crystal & case & theory & remark & change in the electron barrier on polarization switching (pointing away from the electrode minus toward it) [eV] \\
\hline
short-circuited Ru(0001)/Hf₀.₅Zr₀.₅O₂(111)/Ru(0001) capacitor with a polar Pca2_1 film & 6 cation planes thick, ordered alloy, hcp Ru strained to fit the film, abrupt single-domain model, polarization counted from cubic fluorite, with 1/2 N added for each outermost cation at its top interface, at the bottom electrode & TASK on r²SCAN+rVV10 geometries & the same calculation in r2SCAN+rVV10 missed its lab check; includes any change in the interface's bonding & -0.17 \\
polar orthorhombic Hf₀.₅Zr₀.₅O₂(001) thin film (space group Pca2_1) with molybdenum (001) top and bottom electrodes shorted together & film: 8 cation layers, ordered alloy, single domain, electrodes: BCC Mo strained to film, interfaces: abrupt, polarization reference: cubic fluorite & LDA on r²SCAN+rVV10 geometries & the same calculation in r2SCAN+rVV10 missed its lab check; the electrode is strained by up to 5.6%; includes any change in the interface's bonding & -0.25 \\
shorted PbTiO₃ FeCAP (P4mm phase, (001) orientation) with RuO₂-terminated SrRuO₃(001) on both sides & monodomain ferroelectric of 17 cation planes with PbO terminations, biaxially strained by -1%, cubic-perovskite-type SrRuO₃ epitaxially strained to it, atomically sharp interfaces & LDA on r²SCAN+rVV10 geometries & the same calculation in r2SCAN+rVV10 missed its lab check; sensitive to spin; carriers spilled into the film in r2SCAN+rVV10, so barriers and fields reflect a pinned band edge, not the interface; includes any change in the interface's bonding & 1.29 \\
shorted MIM capacitor with a wurtzite Al₀.₆₇Sc₀.₃₃N(0001) dielectric and Pt(111) electrodes & 8 cation planes thick, ordered alloy with zigzag chains of the rarer cation, fcc Pt strained to fit the film, single domain, with 1 N added for each outermost cation at its top interface, at the top electrode & PBEsol with a finer k-mesh on r²SCAN+rVV10 geometries & the same calculation in r2SCAN+rVV10 missed its lab check; an interface reacted; includes any change in the interface's bonding & 0.44 \\